| crystal | space group | theory | result |
|---|---|---|---|
| Cr4Mo3 | C2/m | r²SCAN | ⟨dNN⟩ (Cr site, 14-fold coordination) 2.754 Å |
| Sr2CdBi2 intermetallic | Cmc21, #36 | r²SCAN | θD from elastic constants 164.5 K |